Calculated properties

Calculations on rhombohedral Cd2YSbO6 [R3] with r²SCAN yield a mean atomic volume of 13 Å3/atom.